Simulation summary

At the DFT (PBEsol) level, Ga4PAsSb2 (I-42m) shows a calculated band gap of 0.00 eV.
At the MS2 level, NbV2B6 (R-3m) (remark: doubtful: it includes the strain energy of another functional's geometry) shows a formation energy of -0.67 eV/atom.